PBEsol run on GaSb, aluminum in an interstitial position (Al_{i}), defect charge of +1 (remark: from a small supercell, whose images affect the defect strongly) finished: d_Al–Ga (4 nearest Ga) = 2.80 Å, d_Al–Sb (6 nearest Sb) = 3.08 Å